Simulation summary

Q: What does r2SCAN meta-GGA give for monoclinic CaCu₂Sn₂ (#12) (-0.5% strain applied along the [001] axis)?
A: The average volume per atom is 21.1 Å³/atom.

Task: estimate the DFT (PBEsol) result for Ag2CdO4 (I41/a).
Answer: bulk elastic modulus 120 GPa

Task: estimate the HSE06 hybrid DFT result for rhombohedral Ga₂Al₅P₄Sb₃ (#160).
Answer: calculated minimum direct band gap 0.514 eV

Q: What does SOGGA11-X give for hexagonal YAgO₂ (#194)?
A: The calculated minimum direct band gap is 6.458 eV.